| compound | case | theory | remark | result |
|---|---|---|---|---|
| monoclinic hafnium oxide | defect pair of a Sn-on-Hf substitution and an In-on-Hf substitution, charge 0, spin 1/2, about C1 symmetry, nucleus: O with 3 Hf at 2.03 to 2.16 Å, 2.77 Å from the atom with the most spin | hybrid DFT (HSE06) | a lower, rearranged state exists | isotropic hyperfine parameter a for ¹⁷O -8.26 MHz; anisotropic ¹⁷O hyperfine coupling constant b (A∥ = a + 2b) -8.95 MHz; ¹⁷O quadrupolar coupling constant C$_Q$ -1.23 MHz; asymmetry of the EFG tensor 0.54; Voronoi spin population of the atom 0.050 electrons; s contribution to the site's PAW-sphere spin magnetisation 0.001 electrons |
| sapphire (alumina) | Ta-on-Al substitution, charge 0, spin 1, about C3 symmetry, nucleus: O with 3 Al at 1.84 to 2.01 Å and 1 Ta at 2.11 Å, 2.11 Å from the atom with the most spin, mean of 3 alike | DD-PBE0 on HSE06 geometries | - | isotropic hyperfine parameter a for ¹⁷O -0.76 MHz; anisotropic ¹⁷O hyperfine coupling constant b (A∥ = a + 2b) -1.46 MHz; ¹⁷O quadrupolar coupling constant C$_Q$ 2.63 MHz; Voronoi spin population of the atom 0.053 electrons |